In2GaAs2P5 (R3m)
functional: vdW-DF2
remark: doubtful: it includes the strain energy of another functional's geometry
ΔE_f: 0.1 eV/atom

VNbS4 (Cmmm)
functional: revPBE
ΔE_f: -0.9 eV/atom

Pt2Pd2GeSi3 (Pm)
functional: PET-OMAD-S (machine-learned potential)
ΔE_f: -0.6 eV/atom

ordered Sn0.2Ge0.8Te (Cm, No. 8)
functional: DFT (PBEsol)
ΔE_f: -0.1 eV/atom

Li2GeWSe6 (R3, No. 146)
functional: r2SCAN meta-GGA
remark: doubtful: it includes the strain energy of another functional's geometry
ΔE_f: -0.5 eV/atom

GaAlBN3 (P3m1, No. 156)
functional: MACE-MPA-0 (machine-learned potential)
ΔE_f: -0.7 eV/atom

MnSbO3 (P4mm, No. 99)
functional: rev-vdW-DF2
ΔE_f: -1.5 eV/atom

PbMnSe2 (I41/amd, No. 141)
functional: DFT-LDA
remark: doubtful: it includes the strain energy of another functional's geometry
ΔE_f: -0.2 eV/atom

In2GaAlP4 (P3m1)
functional: SevenNet-0 (machine-learned potential)
ΔE_f: -0.3 eV/atom

Hf2NCl (P-6m2, No. 187)
functional: PET-OMat-S (machine-learned potential)
ΔE_f: -1.0 eV/atom

ZrSnS4, sheet
functional: r2SCAN meta-GGA
remark: doubtful: it includes the strain energy of another functional's geometry
ΔE_f: -1.1 eV/atom

Mg3Cd3S5Se (P3m1, No. 156)
functional: r2SCAN meta-GGA
ΔE_f: -1.2 eV/atom

AgAuCl2 (R-3m, No. 166)
functional: LAK
remark: doubtful: it includes the strain energy of another functional's geometry
ΔE_f: -0.4 eV/atom

ScBa2BiO6 (P4/mmm), P4/mmm order with 67% unlike pairs
functional: r2SCAN+rVV10
remark: doubtful: it includes the strain energy of another functional's geometry
ΔE_f: -2.8 eV/atom

Au5Ni3Sn8 (P-3m1)
functional: DFT (PBEsol)
ΔE_f: -0.3 eV/atom

ordered Sn0.5Ge0.5S2 (Cmmm, No. 65)
functional: DFT (PBE)
ΔE_f: -0.1 eV/atom

HfSiC2 (P63mc, No. 186)
functional: DFT (PBEsol)
ΔE_f: 0.0 eV/atom

Ga3AlIn2N6 (P31m)
functional: r2SCAN meta-GGA
ΔE_f: -0.6 eV/atom

BeTeO4 (I-4)
functional: rSCAN
remark: doubtful: it includes the strain energy of another functional's geometry
ΔE_f: -1.5 eV/atom

Zn2YNbO6 (Cc, No. 9)
functional: r2SCAN meta-GGA
ΔE_f: -2.6 eV/atom

ordered MgS0.5Te0.5 (R-3m, No. 166)
functional: PET-OMat-S (machine-learned potential)
ΔE_f: -1.0 eV/atom

In4SbP3 (P-43m)
functional: r2SCAN+D3(BJ)-ATM
ΔE_f: -0.3 eV/atom

RuNiSi2 (P21, No. 4)
functional: DFT (PBEsol)
ΔE_f: -0.7 eV/atom

ordered VS0.25Se1.75 (P3m1, No. 156)
functional: DFT-LDA
remark: doubtful: it includes the strain energy of another functional's geometry
ΔE_f: -0.8 eV/atom

ordered Cd0.25Zn0.75S (P3m1, No. 156)
functional: PET-MAD-S 1.6+D3(BJ) (machine-learned potential)
ΔE_f: -1.0 eV/atom

SnO (F-43m, No. 216)
functional: vdW-DF
ΔE_f: -1.1 eV/atom
experiment: SnO (tetragonal, P4/nmm): formation enthalpy -286 kJ/mol

Pb3SSeTe (P3m1, No. 156)
functional: WC
ΔE_f: -0.5 eV/atom

TaMoN2 (Pmm2)
functional: RPBE
ΔE_f: -0.6 eV/atom

Mn3Zn2In (P4/mmm, No. 123)
functional: PET-OMat-S (machine-learned potential)
ΔE_f: 0.1 eV/atom

Ba3SSe2 (P-6m2, No. 187)
functional: DFT (PBE)
ΔE_f: -2.0 eV/atom

cubic CsHgCl3 (Pm-3m, No. 221)
functional: PW91
ΔE_f: -1.5 eV/atom

antiperovskite Co3GaN
functional: DFT (PBEsol)
ΔE_f: -0.3 eV/atom